Computed values

We ran r²SCAN molecular dynamics on the recoil ejection of F from the surface of amorphous HfO2 with 6.7 OH per nm², then modified (added HF: 0.8 per nm²) (kick along the outward normal to the F atom, which has 1 F-Hf bond to the surface and lies 0.48 Å below the highest atom, 1.19 nm² cell at 0 K, one trajectory after a recoil of 8.904 eV) (remark: the fragment may still share charge with the slab where its flight was stopped; a learned potential made the glass) and found that its F kinetic energy perpendicular to the surface at 48.78 fs is 3.36 eV and its F kinetic energy perpendicular to the surface at 57.78 fs is 3.09 eV.